* 4Hc-TaSe2 [P63mc], Ge substituting for Se (site 2 of 4), 12.5% Ge: MS2 density of states N(E) averaged over approximately EF ± 0.4 eV 0.606 states/eV per atom
* Rh4Ni5 [I4/mmm], (100) facet, 3.9 Å thin film: SevenNet-0 (machine-learned potential) surface energy γ 2.35 J/m^2
* MgPd8 [I4/mmm]: PET-OMat-S (machine-learned potential) C44 66.27 GPa, Poisson's ratio (Voigt–Reuss–Hill average) 0.369, vL (polycrystal) 4.383 km s⁻¹, transverse elastic wave velocity in the polycrystal 1.996 km s⁻¹, elastic Debye temperature θD 269.1 K
* Ta3TiC4 [I4/mmm], (100) facet, 11.0 Å thin film: TM (remark: doubtful: it includes the strain energy of another functional's geometry) surface energy γ 2.05 J/m^2
* Ti5S4 [I4/m], Se substituting for S, 1 in 12: LDA (remark: doubtful: it includes the strain energy of another functional's geometry) ΔE_sub 0.85 eV
* B7P2As3Sb2 [R3m], N incorporated on the P sublattice (site 1 of 2), 1 in every 6 substituted: r2SCAN ΔE_sub 2.61 eV
* Fe15GaAl4 [P4/mmm]: r2SCAN formation energy from the elements -0.17 eV/atom
* LaPdGe2Si [I4mm]: PBEsol density of states N(E) averaged over approximately EF ± 0.2 eV 0.263 states/eV per atom, Voigt–Reuss–Hill shear modulus 47.30 GPa, aggregate Young's modulus Y (VRH) 123.5 GPa, C11 162.7 GPa, C12 77.36 GPa, C13 80.88 GPa
* Rb7Au5O2 [Immm], neutral Au vacancy (10-fold site), 28-atom cell, from the pure elements: LDA (remark: doubtful: it includes the strain energy of another functional's geometry) formation enthalpy 0.56 eV
* CaGa4 [I4/mmm], (100) surface, 10.8 Å film: HSE06 work function 3.93 eV
* MgAl10O16 [R3m], H substituting for O (site 1 of 8), 1 in 16: r2SCAN a 5.694 Å, unit-cell edge length c 27.13 Å, mean dopant-site bond length (CN = 4) 1.980 Å, volume change per atom 1.834 %
* HfZrIr2Sb2 [P-42m]: PET-OMat-S (machine-learned potential) C44 60.27 GPa, ω_max(Γ) of the simulation cell 231.1 cm^-1, E_mix (ref. HfIrSb and ZrIrSb, both P-42m) -0.084 meV/atom, Poisson's ratio (Voigt–Reuss–Hill average) 0.316, vL (polycrystal) 4.425 km s⁻¹, transverse elastic wave velocity in the polycrystal 2.295 km s⁻¹
* Ta11Nb [Cmmm], (010) facet, 20.9 Å thin film: HSEsol computed band gap 0.00 eV
* Mg3CdZn2O6 [Pmm2], Hg substituting for Zn (site 1 of 2), 1 in 8: mBEEF computed widest band gap in the vicinity of the Fermi level 1.504 eV, computed occupied-unoccupied gap 1.504 eV
* Nb2VMo [F-43m], (110) surface, 6.7 Å film: PBEsol surface energy γ 2.62 J/m^2
* In3GaTe3Se [Pm]: r²SCAN+D3(BJ) formation energy from the elements -0.46 eV/atom